DFT results

one Ir atom on substrate-free graphene with a complex of one C vacancy and 3 N substitutionals on its rim sites, where it lands / r²SCAN+rVV10 / net atomic charge of Ir from Bader analysis: 0.53 e / minimum Ir–N separation: 1.94 Å